Si-O bond cleavage in the Si(OH)3-OC2H5 cluster model of deposited SiO2 by HF in aqueous solution, 3 additional explicit water molecules, 1 M etchant, associative mechanism by LC-ωPBE-D3(BJ)/SMD//B3LYP-D4 (remark: this method missed its lab check; the change with temperature is unreliable) -> log10 of the reaction rate per bond in 1/s from the Eyring equation at 80 °C with 1 M etchant 0.8